Simulation summary

CuGd2O4 in I4/mmm, No. 139, [110] axis strained uniaxially by -1.5% by GGA-PBEsol -> magnetization M 2.00 μ_B/atom
MgMnF4 in Cmmm, +2% uniaxial strain along [010] by RPBE -> magnetization M 0.83 μ_B/atom